First-principles data

Q: What does B2GP-PLYP-D3(BJ)//ωB97X-D3(BJ) give for the ZrF + O⁺ + 2e⁻ channel in the electron ionization of gas-phase ZrOF (remark: not checked against measurements; a ground state's spin is unsure; spin-contaminated)?
A: The thermochemical threshold energy at 0 K is 21.49 eV.

Q: What does rev-vdW-DF2 give for the reaction step from Al(CH3)2* and WO2Cl2* to Al(CH3)2Cl* and WO2Cl* on the W(110) facet (remark: this method puts whole depositions too far uphill; a pose with a barely broken bond is lower)?
A: The reaction energy (each species adsorbed separately) is -0.34 eV.